First-principles data

optB86b-vdW predicts that IrRuGaTi (F$\bar{4}$3m) (superlattice, 1/1 stacking) (remark: doubtful: it includes the strain energy of another functional's geometry) has a heat of formation of -0.8 eV atom⁻¹.
SevenNet-0+D3(BJ) (machine-learned potential) gives Ag4Si2TeSSe4 (Cm) (1 + 1 superlattice) a heat of formation of -0.2 eV atom⁻¹.